First-principles data

r2SCAN meta-GGA predicts that V<sub>4</sub>Ir<sub>5</sub>Al (P4/mmm) has a shear modulus of 145 GPa, a Young's modulus of 368 GPa, a Poisson ratio of 0.27, a density of 14.4 g/cm³, a hydrostatic bulk modulus of 269 GPa and a universal anisotropy index of 0.44.
r2SCAN meta-GGA predicts that La2Mg6Sn3 (P-62m) has a shear modulus of 34.3 GPa, a Young's modulus of 83.5 GPa, a Poisson ratio of 0.22, a density of 4.45 g/cm³, a hydrostatic bulk modulus of 49.3 GPa and a universal anisotropy index of 0.05.